Simulation summary

pristine m-ZrO2(-111), ordered monolayer of the amine C4H11N (R-NH2 → RNH2*, R = butyl), 4.51 molecules per square nanometre, with 2 in the computational cell / rev-vdW-DF2 / no. of gauche bonds in tails 0 per cell / mean molecule–substrate bond count 1 per molecule / mean d(N_mol–Zr_surf) 2.44 Å
clean Cu(100), ordered monolayer of the amine C8H19N (R-NH2 → RNH2*, R = octyl), 4.51 molecules per square nanometre, with 2 in the computational cell / rev-vdW-DF2 (remark: not every molecule is bonded to the surface) / no. of gauche bonds in tails 0 per cell / mean molecule–substrate bond count 0.5 per molecule / bond distance between the adsorbate N and the surface Cu 2.09 Å